crystal & case & functional & remark & Bader charge of Al (ground state) [e] & Bader charge of Al (with the core hole, counting its charge) [e] \\
\hline
bare α-Al2O3(0001) & surface Al atom (bonded to 3 O, and to F of the adsorbate; 0.3 Å above the adsorbate-free surface's top heavy atom) beside reacted WF6 (split into F4W (on Al and O) and 2 × F (on Al)), coverage 0.73 per nm² & r2SCAN on r2SCAN+rVV10 geometries & other products may be lower & 2.48 & 2.99 \\